{"formula": "Ca3Cu2Zn2P4", "sg": "P-3m1", "case": "neutral point defect Ca_Zn, 44-atom supercell, referenced to the pure elements", "xc": "DFT-PBEsol", "ΔEf [eV]": -0.1}
{"formula": "CuSbSe", "sg": "Pmn21", "xc": "HSE03", "computed band-gap energy [eV]": 0.0}
{"formula": "AgCu2Al", "sg": "P4mm", "case": "neutral point defect V_Ag, 32-atom supercell, referenced to the pure elements", "xc": "r2SCAN+SOC", "remark": "doubtful: it includes the strain energy of another functional's geometry", "ΔEf [eV]": 1.0}
{"formula": "RbLiWO4", "sg": "I-4", "case": "(100) slab, 11.5 Å thin film", "xc": "DFT-HSE06", "specific surface energy [J/m2]": 0.2}
{"formula": "Ca3InNSb2", "sg": "Immm", "case": "neutral Sb-on-In antisite, 35-atom cell, from the pure elements", "xc": "DFT-r2SCAN", "ΔEf [eV]": 0.7}
{"formula": "Ba5Bi2P", "sg": "P-1", "case": "neutral point defect V_Ba (13-fold site), 32-atom supercell, referenced to the pure elements", "xc": "MS-PBEl", "remark": "doubtful: it includes the strain energy of another functional's geometry", "ΔEf [eV]": 0.4}
{"formula": "ZrFeRhGa", "sg": "F-43m", "case": "(110) slab, 8.6 Å thin film", "xc": "rMS-RPBEl", "DOS within ~0.2 eV of EF [states/eV per atom]": 0.576, "spin polarization P close to the Fermi level [%]": -4.95, "max. atomic spin moment ms [μ_B]": 2.320}
{"formula": "ScZrZn2", "sg": "P4/mmm", "xc": "rev-vdW-DF2", "DOS within ~0.2 eV of EF [states/eV per atom]": 0.936, "avg. Fermi velocity vF [10⁵ m/s]": 2.099}